DFT results

Calculations on a vacant aluminum site paired with a chlorine-on-oxygen substitution in corundum (aluminium oxide) (charge -1, spin 1/2, about C1 symmetry, nucleus: Al with 6 O at 1.76 to 2.08 Å, 1.95 Å from the atom with the most spin) with PBEsol on HSE06 geometries yield a ²⁷Al C<sub>Q</sub> of -4.63 MHz and a spin density integrated over the atom's Voronoi cell of -0.003 electrons.